Computed values

r2SCAN+rVV10 predicts that Sm₂O₂S(011̄1) [P3̄m1] covered by Ag(111) [Fm3̄m], lattice match 2 has a shortest distance across of 2.33 Å and an interface dipole of 1.10 eV.

r2SCAN+rVV10 gives Ba₄Ta₂O₉(101̄0) [P6₃/m] covered by InAs(110) [F4̄3m] a work of separation of 0.642 J/m², a shortest distance across of 2.15 Å and an interface dipole of 2.10 eV.

r2SCAN meta-GGA gives BiCdInMgO₆ (No. 146) a volume of 12.6 Å³/atom.

r2SCAN+rVV10 predicts that 2L-As (group 64) (remark: this method failed a lab check: normal stiffness) has a normal stiffness of 88.7 GPa/nm.

r2SCAN meta-GGA predicts that C₂Ta₃ (No. 70) has a magnetic moment of 0.00 μB/atom.

r2SCAN+rVV10 with HSE06 band edges gives Mg₃Sb₂(011̄1) [P3̄m1] on top of SnSe(100) [Pnma], lattice match 2 a valence offset (film less substrate) of -0.587 eV and a conduction offset (film less substrate) of -1.05 eV.

r2SCAN meta-GGA gives B₈C₄Nb₃V₈Zr (No. 65) a bulk modulus of 282 GPa.

r2SCAN+rVV10 predicts that AlAs(100) [F4̄3m] covered by NaBr(100) [Fm3̄m], lattice match 2 has a work of separation of 0.468 J/m², a shortest distance across of 2.95 Å and an interface dipole of -1.78 eV.

r2SCAN+rVV10 gives CsCl(110) [Pm3̄m] covered by Pt(100) [Fm3̄m] (remark: this method failed a lab check: work of separation) a work of separation of 0.683 J/m².

r2SCAN+rVV10 with HSE06 band edges predicts that RbCl(100) [Fm3̄m] on top of CsPbF₃(100) [Pm3̄m] has a valence offset (film less substrate) of -2.27 eV and a conduction offset (film less substrate) of 1.26 eV.

r2SCAN+rVV10 with HSE06 band edges predicts that PtSSe on phosphorene has an electron barrier from the lower sheet into the upper of -0.0263 eV.

r2SCAN+rVV10 with HSE06 band edges gives AlN(101̄0) [P6₃mc] on top of KO(110) [Cmce] a valence offset (film less substrate) of -0.503 eV and a conduction offset (film less substrate) of 0.904 eV.

r2SCAN+rVV10 gives P2/c InTaO4(010) on I-42d CuBS2(101) a work of separation of 0.976 J/m², a shortest distance across of 1.95 Å and an interface dipole of -0.264 eV.

r2SCAN+rVV10 with HSE06 band edges gives the Mo₂C(010) [Pbcn]/AlGaN₂(010) [Pmc2₁] [wurtzite (10-10)] contact (remark: this method failed a lab check: a barrier's change between two metals on one substrate) an electron barrier of 1.59 eV and a hole barrier of 2.79 eV.

r2SCAN+rVV10 predicts that P63/mmc Tl(0001) on P42/mnm TiO2(100) (remark: this method failed a lab check: work of separation) has a work of separation of 0.574 J/m².

r2SCAN, without spin-orbit coupling, averaged at 300 K, over all directions gives CdHg₃O₁₆PbSn₃Zn₄ (No. 1) a mean hole mass of 5.37 mₑ.

r2SCAN+rVV10 predicts that BeN₂Ti (No. 33) has a formation energy of -1.46 eV/atom.

HSE06+SOC predicts that InAs/GaAs0.5625Sb0.4375 on InP(001) has an electron barrier from the first layer into the second of 0.577 eV, a hole barrier from the first layer into the second of -0.206 eV, a calculated first layer's gap of 0.319 eV and a calculated second layer's gap of 0.690 eV.

r2SCAN+rVV10 predicts that NaScO₂(101̄4) [R3̄m] covered by AlSb(110) [F4̄3m] has a work of separation of 0.513 J/m², a shortest distance across of 1.78 Å and an interface dipole of 1.59 eV.

r2SCAN+rVV10 predicts that ZnGa₂O₄(001) covered by Ir(001) has a spacing of 1.78 Å.

r2SCAN+rVV10 predicts that AlN(0001)A [P6₃mc] covered by ScB₂(0001) [P6/mmm] has a shortest distance across of 1.38 Å and an interface dipole of 0.0952 eV.

r2SCAN+rVV10 with HSE06 band edges gives the LiPd(101̄1) [P6̄m2]/BeS(110) [F4̄3m] contact (remark: this method failed a lab check: a barrier's change between two metals on one substrate) an electron barrier of 1.44 eV and a hole barrier of 2.64 eV.

r2SCAN+rVV10 predicts that MgCl₂(0001) [P3̄m1] covered by In(101) [I4/mmm] (remark: this method failed a lab check: work of separation) has a work of separation of 0.211 J/m².

r2SCAN+rVV10 predicts that KLaO₂(101̄1) [R3̄m] covered by Nb₂B₃(010) [Cmcm], lattice match 2 (remark: this method failed a lab check: work of separation) has a work of separation of 1.33 J/m².

r2SCAN+rVV10 predicts that Ge(110) [Fd3̄m] covered by V₈N(110) [P4₂/mnm], lattice match 2 (remark: this method failed a lab check: work of separation) has a work of separation of 3.60 J/m².

r2SCAN+rVV10 with HSE06 band edges predicts that Fm-3m CsF(100) on R-3m Cs2O(0001) has a valence offset (film less substrate) of -5.09 eV and a conduction offset (film less substrate) of -0.0163 eV.

r2SCAN+rVV10 with HSE06 band edges gives Fm-3m SrF2(110) on Pbam PbZrO3(001) a valence offset (film less substrate) of -4.18 eV and a conduction offset (film less substrate) of 1.36 eV.

r2SCAN+rVV10 gives P42/mnm IrO2(101) on P63/mmc Tb(10-10), fit 3 a work of separation of 5.84 J/m², a shortest distance across of 2.13 Å and a contact potential of 1.97 eV.

r2SCAN meta-GGA gives Hf₂IrZn (No. 225) a shear modulus of 37 GPa and a Young's modulus of 102 GPa.

r2SCAN meta-GGA predicts that SiTiZr (No. 69) has a formation energy of -0.72 eV/atom.

r2SCAN+rVV10 gives P63/mmc Zr(10-10) on P21/c HfO2(10-1) (remark: this method failed a lab check: work of separation) a work of separation of 2.80 J/m².

HSE06 with spin-orbit coupling where it matters, over all directions predicts that AlBr₄Te₂ (No. 139) (carriers: electrons) has an electron effective mass of 0.94 m_e.